Computed values

Task: estimate the HSE06 result for orthorhombic N2Nd4Te3 in #62 (remark: 4f levels left out).
Answer: computed minimum direct band gap 1.60 eV, computed energy gap including spin-orbit interaction 1.33 eV and computed E_g^dir (with SOC) 1.56 eV